Task: estimate the r²SCAN result for Ta5Nb4 (Fmmm).
Answer: formation energy from the elements 0.0 eV per atom

Q: What does r²SCAN give for Na5AgGe2S7 (C2/c)?
A: The formation energy from the elements is -1.0 eV per atom.

Q: What does r²SCAN give for rosiaite-type PbSb2O6?
A: The formation energy from the elements is -1.6 eV per atom.

Task: estimate the HSE result for zinc-blende CdSe (F-43m, #216).
Answer: formation energy from the elements -0.8 eV per atom
Measurements on CdSe (hexagonal, P63mc) find a formation enthalpy of -136 kJ/mol, or -0.705 eV/atom.

Q: What does r²SCAN give for Nb4Ge2C (Fd-3m, #227)?
A: The formation energy from the elements is -0.5 eV per atom.

Q: What does r²SCAN give for Ag2In2TeS3 (C2, #5)?
A: The formation energy from the elements is -0.5 eV per atom.

Task: estimate the r²SCAN result for In11Sb3O24 (P1, #1).
Answer: formation energy from the elements -1.8 eV per atom

Q: What does HSEsol give for Mg4Cd8Zn4Te15S (P1, #1)?
A: The formation energy from the elements is -0.7 eV per atom.

Task: estimate the HSEsol result for PbHg3Cd8S12 (P1, #1).
Answer: formation energy from the elements -0.6 eV per atom

Q: What does r2SCAN+rVV10 give for Zr5Ge3 (P63/mcm, #193)?
A: The formation energy from the elements is -0.9 eV per atom.

Q: What does r²SCAN give for HfAu5 (C2/m, #12)?
A: The formation energy from the elements is -0.3 eV per atom.

Q: What does r²SCAN give for La3Ga8 (Immm, #71)?
A: The formation energy from the elements is -0.7 eV per atom.